Calculated properties

Hg1 Li2 Si1 Te4 (I4̄, No. 82) / r²SCAN+rVV10 / theoretical density: 5.13 g/cm3 / energy above the convex hull of competing phases: 9 meV per atom / cohesive energy of the solid: 2.87 eV per atom
Hf2 Ir1 Mn1 (Fm3̄m, No. 225), (211)-oriented surface, spin-unpolarized / DFT-r2SCAN / surface energy γ: 2.83 J/m²
Al2 Br6 Dy1 P1 (P1̄, No. 2) / r²SCAN+rVV10 (remark: 4f levels left out) / computed band-gap energy: 2.74 eV
platinum(II) sulfide (R3̄c, No. 167) / DFT-HSE06 / computed band-gap energy: 1.75 eV [experimental value: PtS (tetragonal, B17, P42/mmc): optical gap = 0.8 eV (polycrystal)]
As4 Ba2 Fe3 Ir1 (P4/nmm, No. 129) / DFT-r2SCAN / computed band-gap energy: 0.00 eV
Cu1 Ge1 Mn1 Na1 O4 (Pc, No. 7) / r²SCAN+U (remark: the magnetic order is undecided) / maximum local moment m_max: 4.05 μ_B / Js: 0.56 T / energy gain of the FM state over the most stable alternative spin configuration: 0.0 meV per magnetic atom
Th2BeSi (Amm2) / DFT-r2SCAN / computed band-gap energy: 0.00 eV
O4 Os1 Sc1 (P2₁2₁2, No. 18) / DFT-HSE06 / computed band-gap energy: 1.76 eV
Ca3 Mo1 O5 (P1, No. 1) / DFT-r2SCAN / E_form: -2.80 eV per atom
C1 Ga8 (Fmm2, No. 42) / DFT-r2SCAN / E_form: 0.03 eV per atom
Br4 K1 Tl1 (Pnna, No. 52) / DD-r²SCANH with spin-orbit coupling / excess of the smallest direct bandgap over the fundamental bandgap at the DD-r2SCANH level: 0.00 eV
boron nitride (P6₃mc, No. 186) / HSE06+D3 / E_form: -1.38 eV per atom [experimental value: BN (hexagonal, P63/mmc): formation enthalpy = -60.7 kcal/mol (298 K, combustion calorimetry)]